Simulation summary

Crystal; Case; Method; Remark; Result
a-Al2O3/a-InGa3Zn2O8 interface with a nearby oxygen vacancy; d = 0.3 Å from interface 1 into a-InGa3Zn2O8, first shell 1 Al / 1 Ga / 1 Zn; TASK; "one site in one model; a metastable level in HSE06; the glass itself may hold the carrier; includes a wider rearrangement of the stack; not converged with the cell's size; a lower structure may be missing; the same calculation in HSE06 missed its lab check"; (+2/+1) charge transition level above the a-InGa3Zn2O8 VBM 2.38 eV
near-interfacial V_O defect with one N atom added, a-HfO2 on a-InGa3Zn2O8; 2.5 Å deep in a-InGa3Zn2O8, measured from interface 1; r2SCAN; "one site in one model; a metastable level in HSE06; the glass itself may hold the carrier; includes a wider rearrangement of the stack; its depth differs with its charge; the same calculation in HSE06 missed its lab check"; (+4/+3) charge transition level above the a-InGa3Zn2O8 VBM 1.49 eV